## Fr2Li3Br5 (C2/m)
PET-MAD-S 1.6+D3(BJ) (machine-learned potential) results
volume: 31.4 Å³/atom

## cubic Co$_2$VZn (#225)
TM results
net magnetic moment: 0.25 μB/atom

## orthorhombic Ba$_2$F$_6$Sn (#71)
PBEsol results
formation energy: -3.33 eV/atom

## cubic ordered In$_{0.25}$Al$_{0.75}$As (#215), -1.6% uniaxial strain along [001]
DD-r2SCANH results
calculated smallest direct gap: 2.182 eV

## Ruddlesden-Popper Ba2SnO4 (I4/mmm)
r2SCAN results
calculated band gap: 3.45 eV

## triclinic Al$_4$Se$_3$Sr$_2$Te$_5$ (#1)
PBEsol results
density: 4.618 g/cm³
mean distance to the nearest neighbour: 2.614 Å
lattice constant a: 6.463 Å
lattice constant b: 7.997 Å
lattice constant c: 8.056 Å
mean distance from Te to its 2 nearest neighbours: 2.627 Å

## AgAlSiSe4 (I-4)
PBEsol results
lowest optical phonon at the zone centre (negative if imaginary): 51.53 cm⁻¹
mean electronic relative permittivity: 7.587
mean lattice thermal conductivity at 300 K: 2.415 W/(m K)
lattice thermal conductivity across the c axis at 300 K: 2.416 W/(m K)
lattice thermal conductivity along the c axis at 300 K: 2.414 W/(m K)
mean lattice thermal conductivity at 300 K with a single isotope of each element: 2.448 W/(m K)

## tetragonal F$_2$Xe (#139), at 4 GPa
r2SCAN+D3(BJ) results
lowest optical phonon at the zone centre (negative if imaginary): 167.3 cm⁻¹